- triclinic SnGe2Si7 (P1), neutral Si vacancy (site 2 of 7), 30-atom cell, from the pure elements: MS0 (remark: doubtful: it includes the strain energy of another functional's geometry) E_f 2.6 eV
- orthorhombic Bi2Pd5Sr(001) surface (Immm), 17.2 Å film: r2SCAN work function φ 4.3 eV
- monoclinic TaTi5N6 (C2/m): PBEsol incompressibility 308 GPa
- SrCu2AsSb (P4/nmm), Bi substituting for Sb, 1 in 8: vdW-DF-C09 (remark: doubtful: it includes the strain energy of another functional's geometry) substitution energy 0.6 eV